| Compound | Space group | System | Theory | Remark | Result |
|---|---|---|---|---|---|
| TiTe3 | P4/mmm, No. 123 | (110) in-plane biaxial strain of -2% | DFT (PBEsol) | - | density of states within about 0.2 eV of the Fermi level 0.931 states/eV per atom; mean Fermi velocity 4.407 10⁵ m/s; spin polarisation near the Fermi level 57.01 %; largest spin moment on one atom 1.487 μB; energy relative to the unstrained cell 10.20 meV/atom; mean in-plane stress, positive in tension -2.962 GPa |
| NiMn4Ta5 | P4/mmm, No. 123 | at 16 GPa | DFT (PBEsol) | - | density of states within about 0.2 eV of the Fermi level 0.544 states/eV per atom |
| GaAgPd4 | Cmmm, No. 65 | - | DFT (PBEsol) | - | density of states within about 0.2 eV of the Fermi level 0.394 states/eV per atom; shear modulus (Hill average) 44.30 GPa; Young's modulus (Hill average) 122.7 GPa; Poisson's ratio (Hill average) 0.385; longitudinal speed of sound in a polycrystal 4.569 km/s; transverse speed of sound in a polycrystal 1.978 km/s |
| Hf2LaMg3 | P4/mmm, No. 123 | - | hybrid DFT (HSE06) | doubtful: it relaxed to a cell whose proportions differ from the given one's by over 8% | density of states within about 0.2 eV of the Fermi level 0.648 states/eV per atom; elastic constant C11 88.11 GPa; elastic constant C12 27.48 GPa; elastic constant C13 55.53 GPa; elastic constant C33 53.43 GPa; elastic constant C44 50.43 GPa |
| Ni2Ru3 | R-3m, No. 166 | in the unit cell of Co3Ni2 | DFT (r2SCAN) | - | density of states within about 0.2 eV of the Fermi level 1.032 states/eV per atom; spin polarisation near the Fermi level -25.13 %; largest spin moment on one atom 0.504 μB |
| ordered V3Al0.5Ga0.5 | Amm2, No. 38 | - | DFT (r2SCAN) | - | density of states within about 0.2 eV of the Fermi level 0.652 states/eV per atom |
| Co6NiGe | P-6m2, No. 187 | (0001) in-plane biaxial strain of -0.75% | DFT (r2SCAN) | - | density of states within about 0.2 eV of the Fermi level 0.806 states/eV per atom; spin polarisation near the Fermi level -60.61 %; largest spin moment on one atom 1.816 μB; energy relative to the unstrained cell 1.809 meV/atom; mean in-plane stress, positive in tension -3.347 GPa |
| Sn4CuPd2Co | P3m1, No. 156 | - | HISS | - | density of states within about 0.2 eV of the Fermi level 0.398 states/eV per atom |
| TiMoS2Se2 | P3m1 | -1.5% uniaxial strain along [11-20] | HSE06+D3(BJ) | - | density of states within about 0.2 eV of the Fermi level 0.109 states/eV per atom; energy relative to the unstrained cell 2.407 meV/atom; uniaxial stress, positive in tension -2.824 GPa |
| Y2NiZn | P21/m | - | DFT (r2SCAN) | - | density of states within about 0.2 eV of the Fermi level 0.833 states/eV per atom |
| InTlLaAsSe4 | P2/m, No. 10 | - | hybrid DFT (HSE06) | - | density of states within about 0.2 eV of the Fermi level 0.020 states/eV per atom |
| PtTe | P63/mmc, No. 194 | - | DFT (r2SCAN) | - | density of states within about 0.2 eV of the Fermi level 0.523 states/eV per atom; mean Fermi velocity 6.752 10⁵ m/s |